First-principles data

[a calculation of effective masses (r2SCAN on HSE06's structure, without spin-orbit coupling)] luzonite-type In0.25Ga0.75N: splitting between the top two valence bands at the VBM = 0.00 eV
[a calculation of effective masses (r2SCAN on HSE06's structure, without spin-orbit coupling)] Zn3B4O9 (Cmm2, no. 35): splitting between the top two valence bands at the VBM = 0.15 eV